Computed values

PBEsol ΔSCF on r2SCAN+rVV10 geometries predicts that a surface Hf atom (bonded to 6 O, and to O of the adsorbate; 1.2 Å below the adsorbate-free surface's top heavy atom) beside adsorbed atomic O on bare m-HfO2(001) surface (θ = 0.95 nm⁻²) (remark: its lab check passed, but had no case like this; the surface is metastable, as it has a lower form; its calibration, in a metal, may not carry over; less sure for a transition metal in a compound) has a Hf 4f7/2 BE (vs. E_vac of the adsorbate-free surface, one-point calibration to experiment) of 21.74 eV.